Simulation summary

* Ir(C2H4)2Cp/O3/H2 thermal ALD process for Ir on Ir(211), doses: 10 Pa for 2 s then 100 Pa for 10 s then 100 Pa for 10 s, with 5 s purges: a mean-field microkinetic model on rev-vdW-DF2 (worse than guessing on published processes) (remark: this model missed its lab check; every site acts as a step edge in the model; the precursor already loosens a ligand as it lands; the model has no sink for the precursor's carbon, so any that stays limits growth; by-products leave only because the model's crowding weakens their binding; self-limited growth) net Ir deposition per ALD cycle at 200 °C 6.0 atoms/nm², net Ir deposition per ALD cycle at 300 °C 3.6 atoms/nm²
* two-step thermal ALD of IrSi on the Si termination of IrSi(011) (axis convention b < a < c) with the Ir(CH2CHCH2)3 half-cycle followed by the SiH4 half-cycle, doses: 10 Pa for 2 s then 100 Pa for 10 s, with 5 s purges: a mean-field microkinetic model on optB88-vdW//rev-vdW-DF2 (worse than guessing on published processes) (remark: this model missed its lab check; growth from the precursor alone may be false; the model has no sink for the precursor's carbon, so any that stays limits growth; self-limited growth, off the film's composition, with solid SiC favoured) net Ir deposition per ALD cycle at 200 °C 1.5 atoms/nm², net Si deposition per ALD cycle at 200 °C 2.5 atoms/nm²